Simulation summary

We ran WC on a sheet of W2S3Te (remark: doubtful) and found that its electron affinity is 4.23 eV. We ran HSE06 on neutral antisite Sb on the Sc sublattice (site 1 of 2) in a sheet of Sc₂Bi₂Sb₂Te₉ (30-atom cell) (remark: doubtful) and found that its electron affinity is 4.09 eV.